Calculated properties

At the PBE level, the (112̄0) Ge₆SiC surface [P3m1] (9.6 Å film) shows a surface energy of 0.63 J/m².
At the PBEsol level, the (112̄0) δ1-MoN surface (5.7 Å film) shows a surface energy of 2.24 J/m².
According to SevenNet-0+D3(BJ) (machine-learned potential), the (100) GaPO₄ surface [I4̄] (9.9 Å film) has a surface energy of 0.91 J/m².
According to PBE, the (001) rock-salt ScS surface [Fm3̄m] (10.3 Å film) (remark: doubtful: it includes the strain energy of another functional's geometry) has a surface energy of 0.45 J/m².
According to LDA+U, the (112̄0) delafossite CuInO₂ surface (10.1 Å film) (remark: doubtful: it includes the strain energy of another functional's geometry) has a surface energy of 1.18 J/m².
According to PET-OMat-S (machine-learned potential), the (101) LaMn₂Si₂ surface [I4/mmm] (11.3 Å film) has a surface energy of 1.61 J/m².
According to PBEsol, the (11-20) surface of LiSbTe2 [R-3m] (8.5 Å film) has a surface energy of 0.34 J/m².
At the PET-OMAD-S (machine-learned potential) level, the (112̄0) Mg₂AsI surface [R3m] (8.8 Å film) shows a surface energy of 0.27 J/m².
At the PBEsol level, the (11-20) surface of CuPt-ordered InAlP2 [R3m] (4.0 Å film) shows a surface energy of 0.65 J/m².
According to SevenNet-l3i5 (machine-learned potential), the (100) Co₃Pd surface [Imm2] (3.9 Å film) has a surface energy of 2.11 J/m².
According to WC, the (111) L12 Fe₃Pt surface (6.4 Å film) (remark: doubtful: it includes the strain energy of another functional's geometry) has a surface energy of 2.48 J/m².
According to PBE, the (001) FeB-type YNi surface [Pnma] (10.8 Å film) (remark: doubtful: it includes the strain energy of another functional's geometry) has a surface energy of 1.28 J/m².
According to PBEsol, the (010) Al₃PAs₂ surface [Cc] (17.9 Å film) has a surface energy of 0.90 J/m².
At the r2SCAN level, the (112̄0) 15R-ZnS surface (5.7 Å film) (remark: doubtful: it includes the strain energy of another functional's geometry) shows a surface energy of 0.57 J/m².
According to PBE+D3(BJ), the (112̄0) BeZn₃S₃Se surface [P3m1] (9.4 Å film) (remark: doubtful: it includes the strain energy of another functional's geometry) has a surface energy of 0.50 J/m².
According to r2SCAN, the (100) NaAlGe surface [P4/nmm] (4.2 Å film) (remark: doubtful: it includes the strain energy of another functional's geometry) has a surface energy of 0.63 J/m².
According to PET-OMat-S (machine-learned potential), the (010) surface plane of frohbergite (FeTe₂) (15.2 Å film) has a surface energy of 0.67 J/m².
At the PW91 level, the (112̄0) α-NaFeO2-type SrHfN₂ surface (4.9 Å film) (remark: doubtful: it includes the strain energy of another functional's geometry) shows a surface energy of 1.95 J/m².
At the PBE level, the (100) surface of MgHg4Te5 [I-4m2] (6.9 Å film) (remark: doubtful: it includes the strain energy of another functional's geometry) shows a surface energy of 0.21 J/m².
According to PET-OMat-S (machine-learned potential), the (010) Ca₂GaSn surface [Amm2] (6.8 Å film) has a surface energy of 0.70 J/m².
At the r2SCAN level, the (112̄0) CaZn₂Sb₂ surface [P3̄m1] (6.6 Å film) (remark: doubtful: it includes the strain energy of another functional's geometry) shows a surface energy of 0.56 J/m².
According to WC, the (001) Co₃Ni₂ surface [C2/m] (11.6 Å film) (remark: doubtful: it includes the strain energy of another functional's geometry) has a surface energy of 2.99 J/m².
According to PET-OMat-S (machine-learned potential), the (10-10) surface of SiGe5C6 [P31m] (9.5 Å film) has a surface energy of 1.07 J/m².
According to PBEsol, the (110) Cs₂SnBr₂I₄ surface [Imm2] (6.6 Å film) has a surface energy of 0.06 J/m².
At the PBEsol level, the (010) Zr₃MoC₄ surface [C2/m] (8.1 Å film) shows a surface energy of 3.06 J/m².
According to PBEsol, the (100) tetragonal rutile VO₂ surface (4.6 Å film) has a surface energy of 0.84 J/m².
According to LDA, the (100) surface of Zr2CN [P4/nmm] (9.8 Å film) (remark: doubtful: it includes the strain energy of another functional's geometry) has a surface energy of 3.42 J/m².
According to PET-OMat-S (machine-learned potential), the (100) BaCuCoAs₂ surface [I4̄m2] (4.1 Å film) has a surface energy of 0.58 J/m².
According to PBEsol, the (100) Zr₂SiGe surface [Pmn2₁] (3.8 Å film) has a surface energy of 1.94 J/m².
According to PBE, the (001) Mo₂Re surface [Fmmm] (6.6 Å film) has a surface energy of 2.98 J/m².
At the SevenNet-0 (machine-learned potential) level, the (100) FeCoNi surface [I4mm] (6.2 Å film) shows a surface energy of 2.21 J/m².
According to PBEsol, the (010) Ga₂AlSb₃ surface [Imm2] (13.0 Å film) has a surface energy of 0.54 J/m².